| compound | case | theory | Wiberg bond index of the Ta–O bond to the leaving group | intrinsic atomic orbital (IAO) charge on the Ta center [e] | IAO charge on the leaving O [e] |
|---|---|---|---|---|---|
| TS3, aqueous H2O2 attack on the Ta-O bond of TaO(OH)2-OTaO(OH)2 (Ta2O5 cluster), O-O bond of H2O2 retained | 3 further explicit waters, etchant at 1 mol/L, a path on which the metal first binds the new group; at this point: 2 H transfers | ωB97M-V/SMD//B3LYP-D4 | 0.71 | 1.95 | -0.85 |